Computed values

We ran PBEsol+DMFT on cubic Co4P6N12O in I-43m, no. 217 (remark: not the ground state) and found that its calculated electronic band gap is 4.25 eV.